First-principles data

- the gas-phase dissociative ionization e⁻ + CoCl(NH2) → CoCl + NH2⁺ + 2 e⁻: ωB97M-V//ωB97X-D3(BJ) (remark: not checked against measurements; unsure, as CCSD(T) disagrees) thermochemical threshold Eth(0 K) 14.38 eV
- orthorhombic tungsten diphosphide, r2SCAN structure, axes a < c < b: r2SCAN + Boltzmann transport with a constant mean free path (remark: this method missed its lab check; so anisotropic that a polycrystal's value can lie far from the mean) effective carrier density derived from the magnitude of the averaged Hall coefficient at 295 K 0.927 ×10²² cm⁻³, ratio of Hall mobility to mean free path (in nm) at 295 K 1.61 cm2/V·s